First-principles data

Within HSE06 on r2SCAN geometries, an O atom (bonded to 3 Ga at 1.81 to 1.95 Å) in amorphous In-Ga oxide (In:Ga = 1:5) (defect-free, quenched sample 3) (remark: such values missed their lab check; a learned potential made the glass) is found to have a quadrupole coupling C_Q of ¹⁷O of 5.99 MHz.

An O atom (bonded to 3 Ga at 1.88 to 1.90 Å) in amorphous Ga-Zn-O with Ga:Zn = 1:1 (defect-free, quenched sample 3) was studied in DFT (r2SCAN) (remark: such values missed their lab check; a learned potential made the glass), where its quadrupole coupling C_Q of ¹⁷O equals 5.30 MHz and its field-gradient asymmetry η equals 0.24.

Within LAK on r2SCAN geometries, an O atom (bonded to 1 In, 1 Ga and 2 Zn; 3.86 Å from the defect) at interstitial H (charge +1; as a hydroxyl; nearest metals Zn at 2.4 Å, In at 2.7 Å, In at 2.8 Å, Zn at 2.9 Å and Ga at 3.2 Å) in amorphous oxide with a metal composition of In:Ga:Zn = 1:4:1 (remark: such values missed their lab check; a learned potential made the glass) is found to have a quadrupole coupling C_Q of ¹⁷O of 3.32 MHz.

An O atom (bonded to 3 Ga; 2.68 Å from the defect) at an O vacancy holding one H (charge -1; as H on metal; the missing O was bonded to 3 Ga; nearest metals Ga at 1.6 Å, Ga at 1.7 Å, Ga at 2.2 Å, Ga at 3.2 Å and Ga at 3.3 Å) in amorphous Ga-Zn oxide (Ga:Zn = 5:1) was studied in DFT (r2SCAN) (remark: such values missed their lab check; a learned potential made the glass; metals trap two of the electrons), where its quadrupole coupling C_Q of ¹⁷O equals 6.11 MHz and its field-gradient asymmetry η equals 0.04.

An O atom (bonded to 1 In, 1 Ga and 1 Zn; 4.00 Å from the defect) at interstitial H (charge -1; as H on metal; nearest metals In at 1.8 Å, Zn at 2.0 Å, Ga at 2.7 Å, In at 2.8 Å and Zn at 2.9 Å) in amorphous In-Ga-Zn oxide (In:Ga:Zn = 3:1:2) was studied in DFT (r2SCAN) (remark: such values missed their lab check; a learned potential made the glass; usually not the lowest form at this charge; includes a lasting rearrangement of the glass), where its quadrupole coupling C_Q of ¹⁷O equals 4.08 MHz and its field-gradient asymmetry η equals 0.49.

An O atom (bonded to 2 In, 1 Ga and 1 Zn; 2.59 Å from the defect) at interstitial H (charge -1; as a hydroxyl; nearest metals Ga at 2.6 Å, In at 2.7 Å, In at 2.8 Å, In at 3.0 Å and In at 3.4 Å) in amorphous In-Ga-Zn oxide (In:Ga:Zn = 3:2:1) was studied in HSE06 on r2SCAN geometries (remark: such values missed their lab check; a learned potential made the glass; it may ionize in a larger cell; metals trap two of the electrons, and in HSE06 such forms are almost never as stable as charge +1), where its quadrupole coupling C_Q of ¹⁷O equals -2.74 MHz.

Within DFT (r2SCAN), an O atom (neighbours Ga at 1.85 Å (which has 4 O), In at 2.17 Å (6 O), Ga at 2.21 Å (5 O), In at 2.28 Å (6 O); 3.78 Å from the defect) at an O vacancy holding one H (charge +1; as H on metal; the missing O was bonded to 3 Ga; nearest metals Ga at 1.9 Å, Ga at 2.3 Å, Ga at 2.7 Å, Ga at 2.9 Å and Ga at 2.9 Å) in amorphous In-Ga-O with In:Ga = 1:2 (remark: such values missed their lab check; a learned potential made the glass; the sign means little, as η is near 1) is found to have a quadrupole coupling C_Q of ¹⁷O of -2.15 MHz and a field-gradient asymmetry η of 0.85.

Within LAK on r2SCAN geometries, an O atom (bonded to 3 In and 1 Zn; 3.79 Å from the defect) at an O vacancy holding one H (charge +1; as H on metal; the missing O was bonded to 2 Ga and 1 Zn; nearest metals Ga at 1.7 Å, Zn at 2.1 Å, Ga at 2.8 Å, Zn at 2.9 Å and In at 3.4 Å) in amorphous oxide with a metal composition of In:Ga:Zn = 2:1:2 (remark: such values missed their lab check; a learned potential made the glass; includes a lasting rearrangement of the glass) is found to have a quadrupole coupling C_Q of ¹⁷O of -2.05 MHz.

An O atom (bonded to 2 In, 1 Ga and 1 Zn; 3.53 Å from the defect) at interstitial H (charge -1; as a hydroxyl; nearest metals Ga at 2.4 Å, Ga at 2.8 Å, Zn at 2.8 Å, In at 2.9 Å and In at 3.1 Å) in amorphous oxide with a metal composition of In:Ga:Zn = 2:3:1 was studied in HSE06 on r2SCAN geometries (remark: such values missed their lab check; a learned potential made the glass; it may ionize in a larger cell; metals trap two of the electrons, and in HSE06 such forms are almost never as stable as charge +1; includes a lasting rearrangement of the glass), where its quadrupole coupling C_Q of ¹⁷O equals 3.62 MHz.

Within HSE06 on r2SCAN geometries, an O atom (bonded to 3 Ga at 1.82 to 1.92 Å) in Ga2O3 in the amorphous phase (defect-free, quenched sample 7) (remark: such values missed their lab check; a learned potential made the glass) is found to have a quadrupole coupling C_Q of ¹⁷O of 5.58 MHz.

An O atom (bonded to 1 In and 2 Ga at 1.86 to 2.17 Å) in amorphous In-Ga-O with In:Ga = 1:1 (defect-free, quenched sample 8) was studied in DFT (r2SCAN) (remark: such values missed their lab check; a learned potential made the glass), where its quadrupole coupling C_Q of ¹⁷O equals 5.02 MHz and its field-gradient asymmetry η equals 0.56.

An O atom (bonded to 1 In, 2 Ga and 1 Zn; 3.09 Å from the defect) at interstitial H (charge -1; as a hydroxyl; nearest metals Ga at 2.3 Å, In at 2.7 Å, Zn at 2.7 Å, In at 2.9 Å and In at 3.0 Å) in amorphous oxide with a metal composition of In:Ga:Zn = 2:1:3 was studied in LAK on r2SCAN geometries (remark: such values missed their lab check; a learned potential made the glass; the structure isn't a minimum in HSE06; it may ionize in a larger cell; metals trap two of the electrons, and in HSE06 such forms are almost never as stable as charge +1; the sign means little, as η is near 1), where its quadrupole coupling C_Q of ¹⁷O equals -2.36 MHz.

Within DFT (r2SCAN), an O atom (bonded to 1 In and 2 Zn; 2.89 Å from the defect) at interstitial H (charge -1; as H on metal; nearest metals Zn at 1.7 Å, Zn at 1.8 Å, Zn at 2.2 Å, Zn at 2.7 Å and Zn at 2.7 Å) in amorphous In-Zn-O with In:Zn = 1:5 (remark: such values missed their lab check; a learned potential made the glass; usually not the lowest form at this charge) is found to have a quadrupole coupling C_Q of ¹⁷O of 4.62 MHz and a field-gradient asymmetry η of 0.28.

Within HSE06 on r2SCAN geometries, an O atom (bonded to 4 In; 3.88 Å from the defect) at interstitial H (charge -1; as a hydroxyl; nearest metals In at 2.4 Å, Ga at 2.6 Å, In at 2.6 Å, In at 2.7 Å and In at 2.8 Å) in amorphous In-Ga-O with In:Ga = 3:1 (remark: such values missed their lab check; a learned potential made the glass; it may ionize in a larger cell; metals trap two of the electrons, and in HSE06 such forms are almost never as stable as charge +1) is found to have a quadrupole coupling C_Q of ¹⁷O of -2.37 MHz.

Within LAK on r2SCAN geometries, an O atom (bonded to 2 In and 2 Zn; 1.94 Å from the defect) at interstitial H (charge +1; as a hydroxyl; nearest metals Zn at 2.5 Å, Zn at 2.5 Å, Zn at 2.5 Å, In at 2.7 Å and In at 2.8 Å) in amorphous In-Zn-O with In:Zn = 1:1 (remark: such values missed their lab check; a learned potential made the glass; includes a lasting rearrangement of the glass) is found to have a quadrupole coupling C_Q of ¹⁷O of 1.31 MHz.

An O atom (bonded to 3 Ga; 2.71 Å from the defect) at an O vacancy with one H 2.3 Å away (charge -1; as H on metal; the missing O was bonded to 2 Ga and 1 Zn; the metals nearest to the vacant site are Zn at 1.2 Å, Ga at 1.7 Å, Ga at 2.5 Å, Ga at 3.0 Å and Ga at 3.1 Å) in amorphous Ga-Zn-O with Ga:Zn = 2:1 was studied in DFT (r2SCAN) (remark: such values missed their lab check; a learned potential made the glass; metals trap two of the electrons), where its quadrupole coupling C_Q of ¹⁷O equals 6.02 MHz and its field-gradient asymmetry η equals 0.65.

An O atom (neighbours Zn at 1.95 Å (which has 4 O), In at 2.11 Å (5 O), In at 2.15 Å (6 O), In at 2.20 Å (6 O); 2.27 Å from the defect) at an O vacancy with one H 3.9 Å away (charge +1; as H on metal; the missing O was bonded to 1 In and 3 Zn; the metals nearest to the vacant site are Zn at 2.0 Å, Zn at 2.1 Å, Zn at 2.4 Å, In at 2.5 Å and In at 3.0 Å) in amorphous In-Ga-Zn oxide (In:Ga:Zn = 3:1:1) was studied in LAK on r2SCAN geometries (remark: such values missed their lab check; a learned potential made the glass; the sign means little, as η is near 1), where its quadrupole coupling C_Q of ¹⁷O equals -1.96 MHz and its field-gradient asymmetry η equals 0.92.

An O atom (bonded to 1 In and 3 Zn; 3.06 Å from the defect) at an O vacancy holding one H (charge +1; as H on metal; the missing O was bonded to 3 In and 2 Zn; nearest metals Zn at 1.9 Å, In at 2.1 Å, In at 2.5 Å, In at 2.7 Å and Zn at 2.7 Å) in amorphous In-Zn-O with In:Zn = 1:2 was studied in HSE06 on r2SCAN geometries (remark: such values missed their lab check; a learned potential made the glass), where its quadrupole coupling C_Q of ¹⁷O equals 2.55 MHz.

Within HSE06 on r2SCAN geometries, an O atom (bonded to 3 Ga; 2.86 Å from the defect) at an O vacancy (charge 0; the missing O was bonded to 1 Ga and 3 Zn; nearest metals Ga at 1.6 Å, Zn at 1.7 Å, Zn at 2.6 Å, Zn at 2.8 Å and Ga at 3.2 Å) in amorphous Ga-Zn-O with Ga:Zn = 1:5 (remark: such values missed their lab check; a learned potential made the glass) is found to have a quadrupole coupling C_Q of ¹⁷O of 5.66 MHz.

Within HSE06 on r2SCAN geometries, an O atom (bonded to 3 In and 1 Ga; 3.16 Å from the defect) at an O vacancy holding two H (charge +2; as one H on metal and a hydroxyl; the missing O was bonded to 2 In and 1 Ga; nearest metals Ga at 1.9 Å, In at 2.2 Å, In at 2.2 Å, In at 3.4 Å and In at 3.7 Å) in amorphous In-Ga oxide (In:Ga = 2:1) (remark: such values missed their lab check; a learned potential made the glass; the sign means little, as η is near 1) is found to have a quadrupole coupling C_Q of ¹⁷O of 2.14 MHz.

Within HSE06 on r2SCAN geometries, an O atom (of a hydroxyl; neighbours Ga at 1.88 Å (which has 4 O), In at 2.18 Å (6 O); H at 0.969 Å; 0.97 Å from the defect) at interstitial H (charge +1; as a hydroxyl; nearest metals Ga at 2.4 Å, In at 2.6 Å, Zn at 2.7 Å, Ga at 2.9 Å and Zn at 3.4 Å) in low-density a-InGaZnO4 (ρ = 5.24 g/cm³) (remark: such values missed their lab check; a learned potential made the glass) is found to have a quadrupole coupling C_Q of ¹⁷O of -6.61 MHz and a field-gradient asymmetry η of 0.87.

An O atom (bonded to 2 In, 1 Ga and 1 Zn at 1.91 to 2.21 Å) in amorphous oxide with a metal composition of In:Ga:Zn = 2:1:1 (defect-free, quenched sample 8) was studied in HSE06 on r2SCAN geometries (remark: such values missed their lab check; a learned potential made the glass; the sign means little, as η is near 1), where its quadrupole coupling C_Q of ¹⁷O equals 2.98 MHz.

An O atom (bonded to 3 In; to 4 In without the defect; 2.29 Å from the defect) at an O vacancy holding two H (charge 0; as two H on metals; the missing O was bonded to 3 In and 1 Zn; nearest metals In at 2.0 Å, In at 2.1 Å, In at 2.4 Å, Zn at 2.7 Å and In at 3.3 Å) in amorphous In-Zn-O with In:Zn = 2:1 was studied in DFT (r2SCAN) (remark: such values missed their lab check; a learned potential made the glass), where its quadrupole coupling C_Q of ¹⁷O equals 3.22 MHz and its field-gradient asymmetry η equals 0.24.

An O atom (bonded to 3 In; to 4 In without the defect; 3.06 Å from the defect) at an O vacancy holding two H (charge 0; as two H on metals; the missing O was bonded to 4 In; nearest metals In at 2.1 Å, In at 2.2 Å, In at 2.4 Å, In at 2.9 Å and In at 3.9 Å) in In2O3 in the amorphous phase was studied in DFT (r2SCAN) (remark: such values missed their lab check; a learned potential made the glass), where its quadrupole coupling C_Q of ¹⁷O equals 5.03 MHz and its field-gradient asymmetry η equals 0.15.